DFT results

| Crystal | Space group | Theory | Result |
|---|---|---|---|
| Tl2PdF8 | C2/m | r²SCAN | electron effective mass in a direction tilted 17 degrees from the a axis 0.47 m_e; electron effective mass m_e* along the b direction 0.50 m_e; electron effective mass in a direction tilted 17 degrees from the perpendicular to the ab plane 0.59 m_e |
| Al₄Ni₂HfLa | Amm2 | r²SCAN | size of the Hf NMR quadrupolar coupling C_Q 1776 MHz; max. NQR freq. (Hf) 375 MHz |
| GaInMg₂ | P4/mmm | r²SCAN | In 5s partial density of states at the Fermi level per eV per In atom 0.086; In 5p partial density of states at the Fermi level per eV per In atom 0.40; Ga 4s partial density of states at the Fermi level per eV per Ga atom 0.090; Ga 4p partial density of states at the Fermi level per eV per Ga atom 0.42 |
| LaBaBr₅ | C2/c | r2SCAN+rVV10 | VB1–VB2 splitting 0.25 eV |
| AlIr₂TiLa | I4̄m2 | r²SCAN | occupation n_5d per La atom 2.1; centroid of the occupied La 5d PDOS (E_F = 0) -2.86 eV; occupation n_4f per La atom 0.2; centroid of the occupied La 4f PDOS (E_F = 0) -2.32 eV; occupation n_3d per Ti atom 2.8; centroid of the occupied Ti 3d PDOS (E_F = 0) -2.44 eV |
| anti-cotunnite dimagnesium stannide | - | r²SCAN | absorptive part of the interband relative permittivity at 0.5 eV 8.2; absorptive part of the interband relative permittivity at 0.75 eV 4.7; absorptive part of the interband relative permittivity at 1 eV 11; absorptive part of the interband relative permittivity at 1.25 eV 18; absorptive part of the interband relative permittivity at 1.5 eV 20; absorptive part of the interband relative permittivity at 2 eV 34 |
| Ba8PN3Br4 | R-3m | r2SCAN+rVV10 | electron band mass 0.60 m_e |
| Mo₂EuTlO₈ | P4/nnc | r²SCAN | average Bader charge of Tl 0.84 e; average Bader charge of Eu 2.23 e; average Bader charge of Mo 2.73 e; average Bader charge of O -1.07 e |
| Pb2MgCl6 | P42/mnm | r2SCAN+rVV10 | shortest Mg–Cl distance 2.51 Å; shortest Pb–Cl distance 2.87 Å |
| In₂Zn₂Pd₃ | C2/m | r²SCAN | absorptive part of the interband relative permittivity at 0.5 eV 58; absorptive part of the interband relative permittivity at 0.75 eV 28; absorptive part of the interband relative permittivity at 1 eV 22; absorptive part of the interband relative permittivity at 1.25 eV 16; absorptive part of the interband relative permittivity at 1.5 eV 12; absorptive part of the interband relative permittivity at 2 eV 7.8 |
| Y3NbRu4 | P4/mmm | r²SCAN | unscreened intraband plasma energy 5.02 eV; minimum Drude plasma frequency over polarization directions 3.98 eV; ħω of the lowest plasmon 11.39 eV; solar energy absorption of an opaque layer 42 %; T_lum (film thickness 10 nm) 25 %; spectral extent of optical hyperbolicity 0.00 eV |
| NbEuBa₂O₆ | C2/c | r²SCAN | net magnetic moment μ 0.6 μ_B/atom |